At the r2SCAN ΔSCF level, an O atom (neighbours Ga at 1.81 Å (which has 4 O), In at 2.05 Å (5 O), In at 2.13 Å (6 O)) in amorphous InGaZnO₄ generated with a cooling rate of 3 K/ps (sample 7, generated by quenching, no defect introduced) (remark: not checked against measurements; a learned potential made the glass) shows an O 1s binding energy relative to the average for oxygen in the defect-free film of 0.00 eV.